At the r²SCAN level, ZrTi$_{2}$Ni$_{3}$As (Pmm2) shows a density of 7.30 g/cm³, an energy above competing phases of 128 meV/atom, a cohesive energy of 5.16 eV/atom and a states at Fermi level of 0.55 per eV per atom.
At the r2SCAN+rVV10 level, CsCuTe$_{3}$ (C2/c) shows a density of 5.46 g/cm³, an energy above competing phases of 60 meV/atom and a cohesive energy of 2.92 eV/atom.
At the r²SCAN level, MnFe$_{2}$Pd (P4/nmm) shows a density of 8.55 g/cm³, an energy above competing phases of 26 meV/atom, a cohesive energy of 4.41 eV/atom and a states at Fermi level of 0.44 per eV per atom.
According to r2SCAN+rVV10, AgTaSb$_{2}$Te$_{6}$ (Cm) has a density of 7.26 g/cm³, an energy above competing phases of 72 meV/atom, a cohesive energy of 3.35 eV/atom and a states at Fermi level of 0.34 per eV per atom.
At the r2SCAN+U level, FeF$_{3}$ (iron trifluoride) (C2) shows a density of 3.51 g/cm³. In the lab, FeF3 (R-3c) shows a density of 3.52 g/cm³ (293 K).
According to r²SCAN, Mn$_{4}$OsIr$_{2}$Ga (I4/mmm) has a density of 13.08 g/cm³, an energy above competing phases of 0 meV/atom, a cohesive energy of 5.12 eV/atom and a states at Fermi level of 0.51 per eV per atom.
According to r²SCAN, SrGa$_{2}$GeN$_{4}$ (Pc) has a density of 5.65 g/cm³, an energy above competing phases of 68 meV/atom and a cohesive energy of 4.44 eV/atom.
At the r2SCAN+rVV10 level, IrO$_{3}$F (P2$_{1}$/c) shows a density of 7.31 g/cm³, an energy above competing phases of 28 meV/atom, a cohesive energy of 4.27 eV/atom and a states at Fermi level of 0.43 per eV per atom.
According to r²SCAN, Fe$_{3}$Ga$_{3}$Ge$_{4}$ (Im-3m) has a density of 7.27 g/cm³, an energy above competing phases of 145 meV/atom, a cohesive energy of 3.73 eV/atom and a states at Fermi level of 0.23 per eV per atom.
According to r²SCAN, D019 Mn$_{3}$Ga (P6$_{3}$/mmc) has a density of 6.70 g/cm³, a cohesive energy of 3.28 eV/atom and a states at Fermi level of 0.59 per eV per atom. As measured, Mn3Ga (tetragonal, I4/mmm) has a density of 7184 kg/m³ (300 K, from X-ray cell).
At the r2SCAN+U level, Co$_{2}$GeO$_{5}$ (C2/m) shows a density of 5.16 g/cm³ and an energy above competing phases of 259 meV/atom.
According to r²SCAN, Zn$_{8}$Mo$_{3}$O$_{14}$ (P3) (no spin) has a density of 5.84 g/cm³ and a cohesive energy of 4.49 eV/atom.